Simulation summary

[DFT-r2SCAN] C vacancy near the interface of SiO2 on 4H-SiC(11-20), 4H-SiC side of interface 2, depth 3.8 Å, site with 4 Si neighbors (remark: one site in one model; includes a wider rearrangement of the stack; the carrier is trapped on other atoms nearby; the same calculation in HSE06 missed its lab check): trap energy ET − EV for the 0/-2 transition, with EV of 4H-SiC = 2.29 eV